Calculated properties

CoNiCu2 in P-6m2, (11-20) facet, 4.9 Å thin film; HISS (remark: doubtful: the cells may be in different spin or electronic states, so their differences needn't come from the stated change); electronic DOS in a window of about ±0.2 eV centered on the Fermi energy: 0.330 states/eV per atom; spin polarisation near the Fermi level: -6.49 %; maximum local spin moment: 1.966 μ_B
GaAl4AsSb4 in R3m, (11-20) surface, 8.6 Å film; GGA-PBEsol; surface energy: 0.6 J/m²
YAg2Al in Fm-3m, (110) surface, 7.1 Å film; DFT-LDA; electronic DOS in a window of about ±0.2 eV centered on the Fermi energy: 0.614 states/eV per atom
RbLiCrO4 in P6_3, substitutional N impurity at the O site (N(O)) (5-fold site), site fraction 1/24; HSE; theoretical largest eigenvalue gap in the neighborhood of the Fermi level: 1.879 eV; theoretical occupied-unoccupied gap: 1.232 eV; total magnetic moment per cell: 1 μ_B; maximum local spin moment: 0.579 μ_B
Ni2GaS3 in Cc, (010) facet, 5.4 Å thin film; HISS; workfunction: 6.1 eV
Zn4SeS3 in Cm; r²SCAN; Voigt–Reuss–Hill shear modulus: 34.28 GPa; E_VRH: 89.35 GPa; Poisson's ratio (Hill): 0.303; speed of sound (longitudinal, polycrystalline): 5.201 km s⁻¹; transverse elastic wave velocity in the polycrystal: 2.763 km s⁻¹; elastic Debye temperature θ_D: 337.6 K
Hf2NiZnN in P4/nmm, (101) facet, 13.0 Å thin film; r²SCAN; workfunction: 4.2 eV
Mg5LaAg4 in P4/mmm, (101) facet, 9.7 Å thin film; HSE; electronic DOS in a window of about ±0.2 eV centered on the Fermi energy: 0.442 states/eV per atom
Ba3CaPd in R-3m, Ti substituting for Ca, 1 in 7; GGA-PBEsol; substitution energy: 2.8 eV
Ti6RuCu5 in Cmm2, (010) facet, 6.5 Å thin film; r²SCAN; surface energy: 1.8 J/m²
CsNa2P in Pmmn, substitutional Rb impurity at the Cs site (Rb(Cs)), site fraction 1/8; r²SCAN; a: 4.969 Å; lattice parameter b: 6.950 Å; unit-cell parameter c: 7.350 Å; average bond length at the dopant site (16 nearest neighbors): 4.037 Å; atomic volume change ΔΩ/Ω_0: -0.727 %
Sn6Ge5Si in P3m1, neutral missing Ge atom (v(Ge)) (site 2 of 5), 36-atom cell, chemical potentials of the pure elements; HSE (remark: doubtful: it includes the strain energy of another functional's geometry); energy of formation: 0.6 eV